Calculated properties

| Formula | Symmetry | Case | Method | Result |
|---|---|---|---|---|
| InLuLi2O4 | I-4m2 | same cell size and shape as Li2ScInO4 | r²SCAN | frequency of the lowest Γ-point optical mode (negative values denote imaginary frequencies) 94.35 cm⁻¹ |
| BiTaO4 | Cmmm | - | PBE | ΔH_f -2.10 eV/atom |